DFT results

gaseous RuHCl3, name: trichlorohydridoruthenium; r²SCAN-D4//ωB97X-D3(BJ) (remark: a ground state's spin is unsure); singlet–triplet splitting ΔE_ST (triplet minus singlet, no ZPE) -0.04 eV
non-crystalline In–Ga–Zn oxide with [In]:[Ga]:[Zn] = 4:2:3, O atom (bonded to 2 In and 2 Ga; 2.43 Å from the defect) at an O vacancy holding two H (charge 0; as two H on metals; the missing O was bonded to 3 In and 1 Zn; nearest metals Zn at 2.1 Å, In at 2.2 Å, In at 2.3 Å, In at 2.5 Å and Zn at 3.1 Å); HSE06 on r²SCAN geometries (remark: such values missed their lab check; a learned potential made the glass); ¹⁷O quadrupolar coupling constant C_Q 2.79 MHz
the reaction CH2C(CH)CH2* → CH2C(C)CH2* + H* on Si-terminated tetragonal MoSi2(112); optB88-vdW//rev-vdW-DF2 (remark: not checked against measurements); energy of reaction with all species adsorbed separately -0.13 eV
adlayer of CN on the Si-terminated (110) surface of Mo3Si, periodic surface cell of 1.35 square nanometres; RPBE//rev-vdW-DF2 (remark: not checked against measurements; the surface itself rearranges; at best metastable in rev-vdW-DF2); average formation energy ΔE_form per adsorbed species at 11.8 adsorbates/nm², with gaseous CH4, NH3 and H2 as references 3.44 eV; average formation energy ΔE_form per adsorbed species at 12.6 adsorbates/nm², with gaseous CH4, NH3 and H2 as references 3.49 eV; average formation energy ΔE_form per adsorbed species at 14.8 adsorbates/nm², with gaseous CH4, NH3 and H2 as references 3.77 eV
wurtzite Al0.67Sc0.33N(0001) sandwiched between short-circuited Ti(0001) electrodes, 8 cation planes thick, ordered alloy with zigzag chains of the rarer cation, hcp Ti strained to fit the film, single domain, at the interface that the polarization points away from; r²SCAN+rVV10 (remark: not checked against measurements; an electrode reconstructed; an interface reacted); surface density of contacts between the film's N and the electrode's Ti 54.3 per nm²; minimum N(film)–Ti(electrode) interatomic distance d_min 1.97 Å; mean contact distance d(N_film–Ti_electrode) 2.08 Å; surface density of contacts between the film's Al and the electrode's Ti 21.7 per nm²; minimum Al(film)–Ti(electrode) interatomic distance d_min 2.55 Å; mean contact distance d(Al_film–Ti_electrode) 2.81 Å
clean (0001) surface of ruthenium, reaction NH3 → NH2* + H*, 1.01 nm² slab cell, gas phase at 10 Pa; transition-state theory on rev-vdW-DF2//r²SCAN+rVV10 (remark: this method missed its lab check on sticking probabilities; assumes that the H is carried off); log10(r_net / s⁻¹) per site at 150 °C, competing reactions neglected -0.1; log10(r_net / s⁻¹) per site at 250 °C, competing reactions neglected 1.6; log10(r_net / s⁻¹) per site at 350 °C, competing reactions neglected 1.6; log10(r_net / s⁻¹) per site at 450 °C, competing reactions neglected 1.6
CuAl in No. 12, Cu randomly substituted for Al, Al-site fraction 12%, overall site fraction 6.0/100; r²SCAN on PBEsol geometries; approximate percentage of the projected density of states at E_F on Al atoms 21 %; approximate percentage of the projected density of states at E_F on Cu atoms 79 %
reaction Ru(C6H6)(chd)* → Ru(cyclo[CH2CHCHCHCHCH])(C6H6)* + H* on Ru/Si-terminated CsCl-type RuSi(110), chd: 1,3-cyclohexadiene; rev-vdW-DF2 (remark: this method missed its lab check); E_TS − E_IS, with the adsorbed reactant as initial state 0.58 eV; saddle-point energy with respect to the gaseous reactant -0.26 eV
4H-SiC, O–O complex (OC–OC), 4H polytype, charge -1, spin 1/2, on the hexagonal site of C and the hexagonal site of C, about C1 symmetry, nucleus: Si with 3 C at 1.94 to 1.98 Å and 1 Si at 2.35 Å, 2.9 Å from the atom with the most spin; DD-PBE0 on HSE06 geometries; net unpaired spin inside the atomic Voronoi polyhedron 0.124 electrons
a-SiO2 with a surface OH coverage of 4.1 per nm², reaction [C2H3O2]* + Ru(PhEt)(Et-chd) → [C2H3O2]Ru(PhEt)* + Et-chd (Ru(PhEt)(Et-chd) = (1-ethyl-1,4-cyclohexadiene)(ethylbenzene)ruthenium) at a full inhibitor layer of acetic acid (bound by AcOH + OH* → C2H3O2* + H2O; 3.4 per nm²), 1.45 nm² slab cell, gas phase at 10 Pa; transition-state theory on HSE06-D3(BJ)//r²SCAN+rVV10 (remark: not checked against measurements; from a constrained structure, not a true saddle; one patch of a glass that a learned potential made; the products lie above the transition state; the slab has a lower form; with estimated vibrations); log10(r_net / s⁻¹) per site at 150 °C, competing reactions neglected -24.5; log10(r_net / s⁻¹) per site at 250 °C, competing reactions neglected -19.2; log10(r_net / s⁻¹) per site at 350 °C, competing reactions neglected -16.1
amorphous Si3N4 surface with 4.3 NH2 nm⁻² and 4.3 NH nm⁻², reaction RuO4 → RuO4* (in which the surface's Si-N bond parts) at a full inhibitor layer of pivalic acid (bound by tBuCOOH + NH2* → C5H9O2* + NH3; 3.4 per nm²), 1.16 nm² slab cell, gas phase at 10 Pa; transition-state theory on HSE06-D3(BJ)//r²SCAN+rVV10 (remark: not checked against measurements; a structure isn't fully relaxed; from a constrained structure, not a true saddle; its edge-sharing tetrahedra may be unusually reactive; its electronic state is in doubt; one patch of a glass that a learned potential made; other bonds change too; the final products' energy is unknown; the slab has a lower form; with estimated vibrations); log10(r_net / s⁻¹) per site at 150 °C, competing reactions neglected -29.5; log10(r_net / s⁻¹) per site at 250 °C, competing reactions neglected -23.7; log10(r_net / s⁻¹) per site at 350 °C, competing reactions neglected -19.7
proton bonded to O at the 180° domain wall on (010) in polar orthorhombic (Pca2₁) ZrO2, tetragonal mode in phase across the wall, in-register polar layers, +1 charge state, defect position (0.25, 0.25, 0.25) in nonpolar parent cell units, O site of coordination number 4, one defect every 54 Å² of wall, non-crossing wall motion (O within its cation tetrahedron); r²SCAN+rVV10 (remark: not checked against measurements; the proton changes its anion as the wall passes; a lower form on the path isn't counted; a well on the path isn't counted; uncorrected for its images' field, which can attract the wall; the defect changes its form as the wall passes); domain-wall step barrier through the defect, easier direction 0.709 eV; domain-wall step barrier through the defect, harder direction 0.709 eV
the gas-phase dissociative electron attachment e⁻ + FeO2 → FeO⁻ + O; CCSD(T)//ωB97X-D3(BJ) (remark: not checked against measurements; some of this molecule's thresholds have a large triples correction; a ground state's spin is unsure); thermodynamic threshold (T = 0 K) 2.84 eV
Y-doped monoclinic ZrO2 (P21/c) with Y on 6.25% of cation sites and charge-compensating vacancies on 1.56% of O sites, in-plane cell vectors of the polar phase's (001) plane scaled by +1% biaxial strain, own orientation of lowest energy, one special quasi-random Zr30Y2O63 cell; r²SCAN+rVV10; mass per unit volume 5.717 g/cc; effective polar phonon frequency 337 cm⁻¹
initially unpassivated aluminum (111) surface with fluorine adsorbed to an areal density of 29.0 atoms/nm², removal of one surface atom as AlF(g), in-plane supercell area: 0.83 nm2; RPBE//r²SCAN+rVV10 (remark: not checked against measurements; a rebuilt layer, which a real surface needn't reach; an upper bound); removal energy of the most easily removed site found, with surface species providing any ligands 4.20 eV
near-interfacial O vacancy in the am-Al2O3/SnO(001) heterostructure, 1.1 Å into the amorphous Al2O3 from interface 1, total charge +1, reaction: H in the O vacancy → the vacancy + H on a nearby anion; HSE06+D3(BJ) + transition-state theory with a kT/h prefactor (remark: one path at one site in one model; not checked against measurements); base-10 logarithm of the zero-point-corrected forward rate in s⁻¹ at 125 °C -12.3; base-10 logarithm of the zero-point-corrected forward rate in s⁻¹ at 400 °C -1.7; common logarithm of the zero-point-corrected back-reaction rate in s⁻¹ at 125 °C -5.2; common logarithm of the zero-point-corrected back-reaction rate in s⁻¹ at 400 °C 2.4
hexagonal ZrP in No. 194, r2SCAN-optimized geometry; HSE06 + Boltzmann transport with a constant mean free path (remark: the same calculation in r2SCAN missed its lab check); normal Hall coefficient at 295 K (low field along a, negative for n-type conduction) -13.4 ×10⁻¹⁰ m³/C; initial slope dρ_H/dB of the ordinary Hall resistivity at 295 K for B ∥ c (negative if electron-like) -6.02 ×10⁻¹⁰ m³/C; ordinary Hall coefficient R_0 in the weak-field limit at 295 K, averaged over directions (negative for electron-like carriers) -10.9 ×10⁻¹⁰ m³/C
amorphous InGaZnO4, Zn atom (bonded to 4 O; 3.76 Å from the defect) at an O vacancy (charge 0; the missing O was bonded to 2 Ga and 1 Zn; nearest metals Ga at 1.3 Å, Zn at 1.9 Å, Ga at 2.5 Å, Ga at 3.1 Å and Zn at 3.4 Å); HSE06 on r²SCAN geometries (remark: such values missed their lab check; a learned potential made the glass; the sign means little, as η is near 1); ⁶⁷Zn quadrupole coupling constant (C_Q) 24.1 MHz
fluorite-type PtAl2 in No. 225, (001)-oriented single crystal, current in the (001) plane at 90° to [110], completely diffuse boundary scattering at the surfaces; r²SCAN + a Boltzmann size-effect model (remark: not checked against measurements; its bulk resistivity comes from a calculation that missed its lab check); thin-film resistivity at 295 K and 5 nm thickness 15.6 μΩ cm; thin-film resistivity at 295 K and 10 nm thickness 11.5 μΩ cm; thin-film resistivity at 295 K and 20 nm thickness 9.16 μΩ cm
aqueous [VO2(C4H6O6)(H2O)3]⁺, octahedral, singlet, ligand bound by 1 carboxyl O, protonated at alcohol O ×2 and carboxyl O ×2; ligand, in any protonation state: L-tartrate; B3LYP-D4/C-PCM with 12 explicit outer waters; average bond distance between V and the carboxyl O of the ligand 2.203 Å; average V–O distance to the oxo ligands 1.617 Å; V–water bond distance (avg.) 2.111 Å; number of H-bonds donated by the solute to the outer waters 6; n_HB accepted from outer-shell waters 5
the gas-phase reaction Mo(NMe2)4 → MoH(NMe2)3 + MeN=CH2; ωB97M-V//PBE0-D3(BJ) (remark: not checked against measurements; the saddle lies below the separated products; unsure, as CCSD(T) disagrees; the products need a change of spin); Δ‡H at 298 K (one step) 133.2 kJ mol⁻¹; Gibbs free energy of activation at 298 K and 1 bar (one step) 131 kJ mol⁻¹; Gibbs free energy of activation at 500 K and 1 bar (one step) 130 kJ mol⁻¹; Gibbs free energy of activation at 700 K and 1 bar (one step) 129 kJ mol⁻¹
HCl-covered Ge(100), 3.1 molecules/nm² adsorbed on the clean p(2×2) buckled-dimer reconstruction, in-plane supercell area: 1.28 nm2; rev-vdW-DF2//r²SCAN+rVV10 (remark: r2SCAN+rVV10 missed its lab check on level shifts); change in the vacuum level from the unmodified surface, with potentials aligned deep in the slab 0.92 eV
gas-phase dissociative electron attachment e⁻ + AcOnBu → CH3CH2CH2CH2OCO + CH3⁻, parent molecule: butyl acetate; B2GP-PLYP-D3(BJ)//ωB97X-D3(BJ) (remark: not checked against measurements); thermodynamic threshold (T = 0 K) 3.95 eV
product complex of the gas-phase reaction Mo(N(CH3)2)4 + SiH3OH → Mo(N(CH3)2)3(OSiH3) + HN(CH3)2, singlet; second reactant: a molecular model of a lone silanol, in its smallest model; surface modeled: silica; PBE0-D3(BJ)//ωB97X-D3(BJ) (remark: not checked against measurements); relative enthalpy at 298 K (vs. separated reactants) -53.2 kJ mol⁻¹